Computed values

crystal & system & functional & remark & result \\
\hline
adsorbate-free RuAl(110) & etch step CCl4(g) → CCl3 (on 1 Ru) + Cl (on 1 Ru), where the CCl3 is held only through its Cl, with no bond from its C to the surface (CCl4 breaking its C-Cl bond), 1.00 nm² surface cell & r2SCAN+rVV10 & not checked against measurements; r2SCAN+rVV10's magnetism here may be an artefact & adsorption energy of the reactant in the initial state, negative when bound -1.44 eV \\
α-cristobalite SiO2(101) with 4.9 single silanols per nm² & reaction Hf-O-H* + LaCp3 → Hf-O-La(C5H5)2* + CpH (next cycle's ligand exchange; following O-H* + HfCl4 → O-HfCl3* + HCl and then O-HfCl3* + H2O → O-HfCl2(OH)* + HCl and then O-HfCl2(OH)* + H2O → O-HfCl(OH)2* + HCl and then O-HfCl(OH)2* + H2O → O-Hf(OH)3* + HCl; the grafted Hf is bonded to one O and one OH of the surface), 1.63 nm² cell & ωB97M-V//r2SCAN+rVV10 & not checked against measurements & ΔE_ads before reaction (negative if bound) -1.61 eV; net reaction energy including product desorption, from separated reactants to separated products -0.25 eV; reaction energy ΔE, separated reactants → separated products, at the most favorable site found -0.67 eV; E_rxn with the gaseous product still adsorbed, relative to the separated reactants -1.38 eV; desorption energy of the gaseous product 1.13 eV \\
AlN(10-10) passivated with one NH2 group per top-layer Al and one H atom per top-layer N & reaction N-H* + GaMe3 → N-GaMe2* + CH4 (first ligand exchange), 0.93 nm² supercell & RPBE//r2SCAN+rVV10 & not checked against measurements & pre-reaction adsorption energy (negative = energetically favorable) 0.23 eV; reaction energy after byproduct desorption, relative to the separated reactants -0.24 eV; ΔE_rxn (separated reactants → separated products, best site found) -0.58 eV; net energy change for adsorption plus surface reaction, starting from separated reactants and excluding product desorption 0.04 eV \\
Cl-covered Ge(111) & reaction H2(g) + Cl* → H* + HCl(g) (exchange with a surface group; the two bonds swap partners) at a surface Ge atom, 1.25 nm² cell & rev-vdW-DF2//r2SCAN+rVV10 & not checked against measurements & ΔE_ads before reaction (negative if bound) -0.03 eV; net reaction energy including product desorption, from separated reactants to separated products 0.56 eV; E_rxn with the gaseous product still adsorbed, relative to the separated reactants 0.37 eV; desorption energy of the gaseous product 0.19 eV \\